Calculated properties

According to HSE06, Ir at the Ge position in cristobalite-like GeSe2 (I-42d, no. 122) has a zero phonon line (electron capture at charge 0) of 1.26 eV, a relaxation energy (electron capture at charge 0) of 0.30 eV, a mean phonon energy (electron capture at charge 0) of 20 meV, a lower bound on the Huang Rhys factor (electron capture at charge 0) of 15.2, a classical barrier to nonradiative capture (electron capture at charge 0) of 0.78 eV and an emission peak if radiative (electron capture at charge 0) of 0.96 eV.
According to RPBE, the O-doped Σ3 (112)[1-10] symmetric tilt grain boundary of fcc Ir (solute concentration per unit boundary area: 1.38 nm⁻²) (remark: the same calculation in r2SCAN missed its lab check) has a segregation energy from its most stable site in bulk Ir (negative if bound) (most stable site) of -0.58 eV.
At the r2SCAN level, a Be monovacancy in wurtzite BeO (P63mc, no. 186) (total magnetic moment 3 μB for q = +1 and 2 μB for q = 0) (remark: this method missed its lab check) shows a transition level above valence band (+1/0) of 0.47 eV and a transition level below conduction band (+1/0) of 8.08 eV.
According to r²SCAN+rVV10, the reaction HF(g) → HF(surface, split or whole) on clean adatom/rest-atom reconstructed Si(111)-(2×2) after uptake of 7.8 HF/nm² (in-plane supercell area: 1.53 nm2) (remark: this method missed its lab check on metals; a rebuilt layer, which a real surface needn't reach) has a mean reaction energy (from zero up to this coverage) of -2.30 eV and a mean reaction energy (from 5.9 per nm² up to this coverage) of -0.80 eV.
At the rev-vdW-DF2 level, the reaction Si2Cl6* → 2 SiCl3* on Co/Si-terminated CoSi(100) precovered with 1.9 (Cp) per nm² (periodic surface cell of 1.56 square nanometres) (remark: this method missed its lab check on clean surfaces' barriers; the barrier may be far too high, as the path may not begin at the reactant's lowest pose) shows an activation barrier from the adsorbed reactant of 1.43 eV and an energy of the transition state relative to the gas-phase reactant of -0.49 eV.
At the PBE0-D3(BJ) on r²SCAN+rVV10 geometries level, the reaction In-O + NH3 → In-NH2 + H-O of one molecule with one In-O bond in amorphous In2O3 (at one 2.24 Å bond picked as typical, with the attacked In bonded to 6 O, and the leaving O to 4 In at angles of 99°, 100° and 103° to the bond) (remark: a learned potential made the glass) shows a computed gap of the cell at Γ (before the molecule comes) of 2.91 eV and a computed gap of the cell at Γ (with the molecule beside it, before it reacts) of 2.55 eV.
According to r2SCAN, B on Si's site next to O on C's site in 4H-SiC (P63mc) (4H polytype, charge +1, Cs symmetry, atom: the defect's B, with 3 C as neighbours) has a single-atom (Einstein) wavenumber (stiffest axis, with all other atoms held) of 757 cm-1, a single-atom (Einstein) wavenumber (middle axis, with all other atoms held) of 750 cm-1 and a single-atom (Einstein) wavenumber (softest axis, with all other atoms held) of 623 cm-1.
According to RPBE ΔSCF on r²SCAN+rVV10 geometries, a surface Ti atom (bonded to 8 Si, and to F of the adsorbate; level with the adsorbate-free surface's top heavy atom) beside intact adsorbed octafluorocyclobutane on bare C54-TiSi2(001) (coverage 0.64 per nm²) (remark: its lab check passed, but had no case like this; the thin slab distorts; the surface is metastable, as it has a lower form; at best metastable, as a reacted form is lower) has a core-level Ti 2p3/2 binding-energy shift (relative to the substrate's own line) of 0.45 eV.
At the r2SCAN level, interstitial F (F_i) diffusion in Hf (P63/mmc, no. 194) (rate-limiting transition state for 3D diffusion, F adjacent to 3 Hf) shows a shortest F-Hf distance of 2.07 Å, a distance of F from the nearest ideal Hf site of 1.80 Å and a length of F's hop of 2.07 Å.
According to PBE0-D3(BJ)//ωB97X-D3(BJ), an intermediate of the gas-phase ligand exchange Ta(N(CH3)2)5 + SiH2Cl2 → Ta(N(CH3)2)4Cl + SiH2ClN(CH3)2 (2S+1 = 1, both reactant-side and product-side bonds present) (remark: not checked against measurements) has an enthalpy at 298 K relative to the separated reactants of -18.9 kJ/mol.
According to r²SCAN ΔSCF on r²SCAN+rVV10 geometries, a surface Ge atom (bonded to 3 Si, and to C of the adsorbate; 0.6 Å below the adsorbate-free surface's top heavy atom) beside intact adsorbed CO2 on bare Si0.5Ge0.5(100), with buckled dimers (p(2×2)) (coverage 0.82 per nm²) (remark: one random arrangement of the alloy; a 3p hole stands in for the 3d one) has a core-level Ge 3d5/2 binding energy (from the vacuum level of the adsorbate-free surface, calibrated to one measured line) of 33.96 eV, a core-level Ge 3d5/2 binding-energy shift (relative to the substrate's own line) of 0.05 eV, an initial-state part of the Ge 3d5/2 shift (relative to the substrate's own line) of -0.06 eV and a final-state (screening) part of the Ge 3d5/2 shift (relative to the substrate's own line) of 0.11 eV.
According to ωB97M-V/SMD//B3LYP-D4, F⁻ attack on Si(SiH3)3–H (molecular model of silicon) in water with rupture of the Si–H bond (associative pathway, 6 additional explicit waters, etchant concentration 1 mol/L) (remark: this method missed its lab check) has an electronic energy of the reactant complex relative to the separated reactants of -34.4 kJ/mol, an electronic energy of the first transition state relative to the separated reactants (Si-F forms) of 4.3 kJ/mol, an electronic energy of the intermediate relative to the separated reactants (adduct) of -1.4 kJ/mol, an electronic energy of the second transition state relative to the separated reactants (Si-H breaks and H transfer) of 71.9 kJ/mol and an electronic energy of the product complex relative to the separated reactants of -31.1 kJ/mol.
At the PBEsol at r²SCAN's lattice level, interstitial F next to interstitial F in wurtzite GaN (P63mc) (charge -1, Cs symmetry, local vibrational mode: the 3rd highest of 4 found about its light atoms, shared by the defect's F and F, in a phonon gap) (remark: its lab check passed, but had no case like this) shows a harmonic wavenumber of 405 cm-1.
At the r²SCAN with a full core hole level, an O atom (neighbours Zn at 1.94 Å (which has 4 O), Zn at 2.06 Å (4 O), In at 2.15 Å (5 O), In at 2.21 Å (5 O)) in In-Ga-Zn oxide (amorphous, 4:2:3 metal atomic ratio) (sample 5, generated by quenching, no defect introduced, smeared by 1 eV, energy axis anchored to the peak position measured for ZnO) (remark: not checked against measurements; a learned potential made the glass) shows a peak cross-section of the O K-edge absorption (1st of 5 peaks) of 0.81 Mb, a peak cross-section of the O K-edge absorption (2nd of 5 peaks) of 0.91 Mb, a peak cross-section of the O K-edge absorption (3rd of 5 peaks) of 0.87 Mb, a peak cross-section of the O K-edge absorption (4th of 5 peaks) of 0.43 Mb and a peak cross-section of the O K-edge absorption (5th of 5 peaks) of 0.47 Mb.
According to r²SCAN+rVV10, the reaction O-H* + SbI3 → O-SbI2* + HI (first ligand exchange) on α-cristobalite SiO2(101) with 4.9 single silanols per nm² (1.63 nm² cell) has a length of the new Sb-O bond in the product of 1.94 Å.
At the PBEsol ΔSCF on r²SCAN+rVV10 geometries level, a Ti atom (in C6H18N3Ti; bonded to 3 N, and to 2 O of the surface) of the adsorbed product of the step O-H* + Ti(NMe2)4 → O-Ti(NMe2)3* + HNMe2 on (-111)-oriented monoclinic ZrO2 after surface hydroxylation (4.5 × 10¹⁴ OH/cm² in bridging sites) (surface coverage 0.75 nm⁻²) (remark: not checked against measurements; the product may have lower forms; less sure for a transition metal in a compound) shows a core-level Ti 2p3/2 binding-energy shift (relative to Ti bonded to 4 N in gaseous Ti(NMe2)4) of 0.25 eV.
At the r²SCAN ΔSCF level, an N atom (bonded to 4 Ti at 1.97 to 2.23 Å and 1 La at 2.36 Å; bonded to the added La; in the electrode's outer plane) at La on Ti's site (1.0 Å outside the electrode's outer plane) in a stack of m-HfO2(010) with TiN(001) top and bottom electrodes (remark: atoms' shifts narrowly missed their lab check; one small model of the interface; the stack has a lower, rebuilt form; includes a wider rearrangement of the stack) shows a core-level N 1s binding-energy shift (relative to the same atom without the defect) of -0.42 eV.
At the optB88-vdW//rev-vdW-DF2 level, CHCN* dissociation into CH* and CN* on the Co/Si-terminated CoSi2(110) surface (remark: not checked against measurements) shows a reaction energy (each species adsorbed separately) of 0.30 eV.
At the HSE06 on r²SCAN geometries level, an H atom (neighbours Zn at 1.65 Å (which has 4 O), Zn at 1.70 Å (3 O); nearest O at 2.32 and 2.54 Å) at interstitial H (charge -1; as H on metal; nearest metals Zn at 1.7 Å, Zn at 1.7 Å, Ga at 2.9 Å, Zn at 3.1 Å and Ga at 3.4 Å) in In-Ga-Zn oxide (amorphous, 1:3:6 metal atomic ratio) (remark: such values missed their lab check, which had only other elements; a learned potential made the glass; usually not the lowest form at this charge; the sign means little, as η is near 1) shows a quadrupole coupling C_Q of ²H of 0.044 MHz and a field-gradient asymmetry η of 0.95.
According to LC-ωPBE, regular silicon-oxygen bond near the interface of amorphous Y2O3 on amorphous SiO2 (0.7 Å into the amorphous SiO2 from interface 1, total charge 0, reaction: among the atoms of Si-O + a free H atom, a step that breaks Y-O, Y-O and Si-O and forms Y-O, Y-O, Y-O and O-H) (remark: one path at one site in one model; a more direct path may be much lower; an end point may not be fully relaxed; may include a change elsewhere in the stack; not checked against measurements) has an energy of the transition state relative to the neutral site alone and a free H atom of 1.75 eV.
At the HSE06 level, Pt on Si's site near the interface of pseudomorphic Si0.75Ge0.25 on Si(001) (Si side of interface 1, 1.9 Å in, site bound to 4 Si) (remark: one site in one model) shows a net spin moment (charge state 0) of 0.00 μB, a length of the Pt atom's shortest bond, to Si (charge state 0) of 2.329 Å and an intrinsic atomic orbital (IAO) charge of the Pt atom (charge state 0) of 0.28 e.
According to harmonic transition-state theory on r²SCAN+rVV10//rev-vdW-DF2, (CH3)3CNH2* dissociation to CH3C(CH2)(CH3)NH2* + H* on CH2CHCH2/Ru(0001) with 2.9 CH2CHCH2 species/nm² (periodic surface cell of 1.02 square nanometres) (remark: the same calculation in rev-vdW-DF2 missed its lab check on clean surfaces' barriers; any barrier to entering the layer is left out; may be too fast, as any rise to the separated fragments isn't counted) has a log10 of the reaction probability per collision from the gas (300 °C, if the layer doesn't block it) of -0.3.
According to ωB97X-D3(BJ), the formation of MoO(CH2CHCHCH2)2 and N2 from Mo(CH2CHCHCH2)2 and N2O by gas-phase O-atom transfer has a Hirshfeld charge on the Mo in the first reactant of 0.45 e, a N-O distance (reacting bond in the second reactant) of 1.18 Å, a N-O Mayer bond order (reacting bond in the second reactant) of 1.74 and a Hirshfeld charge on the N at the reaction site in the second reactant of 0.22 e.
At the PBEsol with a finer k-mesh on r²SCAN+rVV10 geometries level, a wurtzite-type ZnO(0001) capacitor with N-terminated HfN(111) electrodes at zero bias (8 cation layers thick, rock-salt HfN strained to match the film, abrupt interfaces, single domain) (remark: the same calculation in r2SCAN+rVV10 missed its lab check; an electrode reconstructed; sensitive to the k-mesh; carriers spilled into the film in r2SCAN+rVV10, so barriers and fields reflect a pinned band edge, not the interface; includes any change in the interface's bonding) shows a change in the electron barrier on polarization switching (pointing away from the electrode minus toward it) of -1.23 eV.
According to vdW-DF2, PH3 adsorbate on c(2×2) Cl/Cu(100), 0.5 ML Cl at fourfold hollows (adsorbed without dissociation, 0.99/nm²) (remark: not checked against measurements) has an adsorption energy (negative if bound) of -0.19 eV.
At the RPBE level, BAs (F-43m) (in shear on (001) along [100], other stresses relaxed) (remark: the same calculation in r2SCAN missed its lab check) shows an ideal shear strength (first peak of the true stress) of 33.3 GPa.
According to one-shot HSE06 on r²SCAN+rVV10 orbitals and geometries, an unsupported 6-cation-layer ZrO2 (-111) slab cleaved from the monoclinic P21/c phase (clean surfaces, 1 substitutional Hf for Zr in a 44 Å² lateral cell, dopants in the second cation layer) (remark: not checked against measurements) has a solution energy (taking up monoclinic HfO2 and giving off monoclinic ZrO2) of 0.010 eV per Hf.
According to B2GP-PLYP-D3(BJ)//ωB97X-D3(BJ), the gas-phase ion-pair formation e⁻ + Se(NH2)(OtBu) → Se(NH2)⁻ + OtBu⁺ (rearranged) + e⁻ (remark: not checked against measurements) has a thermochemical threshold energy at 0 K of 6.82 eV.
According to r²SCAN+rVV10, the reaction Ge2H6(g) → Ge2H5* + H* (dissociative adsorption; Ge2H5 goes to the Ge adatom and H to the Ge rest atom) at an adatom and the nearest rest atom (bare Ge and bare Ge) on clean Ge(111)-2×2 with adatoms (1.66 nm² cell) has a length of the new Ge-Ge bond in the product of 2.45 Å and a length of the new H-Ge bond in the product of 1.54 Å.
At the r2SCAN level, an Au interstitial in rutile GeO2 (P42/mnm, no. 136) (at the lowest point of the migration energy curve) (remark: not checked against measurements) shows a relaxation volume (charge +3, Fermi level at the valence band top) of 26.1 Å³ and a relaxation volume (charge +3, Fermi level at the conduction band bottom) of 50.8 Å³.
According to PBEsol ΔSCF on HSE06 geometries, a Si atom (bonded to 4 O at 1.60 to 1.64 Å; 5.2 Å from the defect's centre; 3.5 Å into the amorphous SiO2 from the interface) at interstitial H (charge +1; at the interface) in a stack of SiO2/4H-SiC(11-20) structure after nitridation (remark: atoms' shifts narrowly missed their lab check; one small model of the interface; the frozen core made Si's shifts 12% too large in test molecules) has a core-level Si 2p binding-energy shift (relative to the same atom without the defect) of 0.32 eV, an initial-state part of the Si 2p shift (relative to the same atom without the defect) of 0.32 eV and a final-state (screening) part of the Si 2p shift (relative to the same atom without the defect) of 0.00 eV.
According to LDA, a bilayer of α-In2Se3-type Al2Te3 (fourfold side down) sliding from AbBcA BaAcB to AbBcA CbBaC stacking (stacking listed bottom to top, anions in uppercase) (remark: not checked against measurements; rough, as the gap is nearly or fully closed; a change to the β form may be easier than sliding) has a sliding barrier (out of AbBcA BaAcB stacking) of 21.53 meV per unit cell, a sliding barrier per area (out of AbBcA BaAcB stacking) of 1.527 meV/Å² and a sliding barrier (out of AbBcA CbBaC stacking) of 21.29 meV per unit cell.